Simulation summary

We ran DD-PBE0 on HSE06 geometries on the point defect Si_{i} in Si (silicon) (charge +1, spin 1/2, about C3v symmetry, nucleus: Si with 4 Si at 2.35 to 2.37 Å, 4.49 Å from the atom with the most spin, mean of 3 alike) (remark: this charge is never the stable one) and found that its spin density integrated over the atom's Voronoi cell is 0.024 electrons.